Simulation summary

[DFT-r2SCAN] W3Mo2 (Fmmm), substitutional niobium impurity at the tungsten site (next to 2 Mo and 6 W), doped with 8.33% niobium: N(E) within ~0.4 eV of EF = 0.498 states/eV per atom
[DFT-PBE] Nb2W2S5Te3 (Pm) (remark: doubtful: the average over energy may be far from the value at the Fermi level itself, and can even change the other way): N(E) within ~0.4 eV of EF = 0.351 states/eV per atom